TiO2 (Pnma), F substituting for O (3-fold site), 12.5% F by GGA-PBEsol (remark: doubtful: the moment doesn't fit the electron count, so bands are partly filled on this k-mesh) → net spin magnetic moment per cell 0.750 Bohr magnetons, max. atomic spin moment ms 0.216 Bohr magnetons
Na₂PtO₃ (Fddd, No. 70), point defect Al_Pt, substitution level 1/4 by PBEsol0 (remark: doubtful) → net spin magnetic moment per cell 1 Bohr magnetons
Hf2Zr3O10 (I4/mmm), N substituting for O (site 3 of 3), 10% N by DFT-LDA (remark: doubtful: the moment doesn't fit the electron count, so bands are partly filled on this k-mesh) → net spin magnetic moment per cell 0.714 Bohr magnetons, max. atomic spin moment ms 0.378 Bohr magnetons
marcasite-type RuP2 (Pnnm), Mn substituting for Ru, 1 in 8 by r2SCAN+rVV10 → net spin magnetic moment per cell 1 Bohr magnetons, max. atomic spin moment ms 1.201 Bohr magnetons